formula & space group & case & method & remark & result \\
\hline
La8Ag2Al & C2/m & (010) surface, 7.7 Å film & SevenNet-0 (machine-learned potential) & doubtful: the cells may differ in a second way, such as a distortion that only some of them made, so their differences needn't come from the stated change & surface energy γ 0.41 J m⁻² \\
YB6 & Pm-3m & Ru substituting for Y, 1 in 8 & r2SCAN & - & density of states within about 0.4 eV of the Fermi energy 0.112 states/eV per atom \\
(10-10)-oriented K$_{2}$HfH$_{6}$ surface & P-62m & 10.9 Å thick & revTPSS & doubtful: it includes the strain energy of another functional's geometry & surface energy γ 0.40 J m⁻² \\
Mo2As3 & P21/m & (100) surface, 12.0 Å film & r2SCAN & - & mean nearest-neighbour distance 2.488 Å; film thickness measured between the outermost atomic centers 9.727 Å; shortest interatomic distance 2.386 Å \\
TiMo$_{2}$Ga$_{2}$ & P4/mbm & - & r2SCAN & - & volume 15.3 Å³/atom \\
Hg5Zn3Te8 & P1 & As substituting for Te (site 2 of 8), 1 in 16 & HSE06 & - & calculated widest DOS gap near the Fermi level E$_{F}$ 0.448 eV; calculated ε(lowest unoccupied) − ε(highest occupied) 0.000 eV \\
NaBa$_{4}$B$_{3}$N$_{6}$ & Im-3m & Ba-site K (KBa), 1 of 16 replaced & r2SCAN & doubtful: the moment doesn't fit the electron count, so bands are partly filled on this k-mesh & calculated widest DOS gap near the Fermi level E$_{F}$ 2.607 eV; calculated ε(lowest unoccupied) − ε(highest occupied) 0.000 eV \\
Sc$_{2}$PdAu & P4/mmm & - & PBEsol & without LO-TO splitting & maximum zone-center phonon frequency (no LO-TO splitting) 249 cm⁻¹ \\
Cs$_{4}$Co$_{2}$Se$_{3}$SF$_{2}$ & Cm & - & r2SCAN & - & volume 23.8 Å³/atom \\
Ag$_{2}$MoBr$_{6}$ & R-3 & ultrathin sheet, 2 layers thick & rVV10 & - & net magnetic moment μ 0.22 μB per atom \\
PtNiCo2B4 & Cm & - & PBEsol & - & K$_{0}$ 303 GPa \\
K$_{2}$TlBr$_{3}$ & Immm & - & PBEsol & - & formation energy per atom -1.53 eV atom⁻¹ \\